Simulation summary

Formula	Symmetry	System	Method	Calculated smallest valence-to-conduction band gap at the same k-point [eV]	measured
lonsdaleite (C)	P6_3/mmc, No. 194	(0001) slab, hydrogen-terminated film, 14.6 Å thick	non-SCC DFTB+LJ (tight binding)	7.775	bulk C (diamond, Fd-3m): smallest direct gap 7.35 eV
rhombohedral InSe	-	two-dimensional (2D) nanosheet, 2-layer-thick film	HSE06@PBE	1.681	bulk InSe (rhombohedral, R3m): smallest direct gap 1.35 eV
HfCs2S3(010) surface	P2_1/m, No. 11	thickness t = 3.9 Å	DFT-PBEsol	2.432	-
GeBi2Se2Te2	R3m, No. 160	two-dimensional (2D) nanosheet, layer number N = 1	rev-vdW-DF2	0.640	-
InB2N3	R-3c, No. 167	two-dimensional (2D) nanosheet, 3-layer-thick film	DFT-r2SCAN	2.537	-
SiGe(11-20) surface	P-6m2, No. 187	hydrogen-terminated film, 9.8 Å thick	PBEsol0	3.085	-
SnGe2	C2/m	(100) surface, 6.3 Å film, hydrogen-capped	PBE+D3(BJ)	0.854	-
Lu2Se3(010) surface	Immm, No. 71	thickness t = 11.0 Å	DFT-PBEsol	1.379	-
AlInSc3N5	I4mm, No. 107	-	DFT-PBEsol	0.273	-
Al4PAs3	Cm	-	HSE06@PBE	2.439	-
LaLi3CSe(11-20) surface	P3m1, No. 156	thickness t = 8.1 Å	HSE06@PBE	1.806	-
Zn2SeTe(11-20) surface	P3m1, No. 156	thickness t = 6.3 Å	DFT-PBE	2.053	bulk ZnSe0.5Te0.5 (alloy, F-43m): band gap 2.3 eV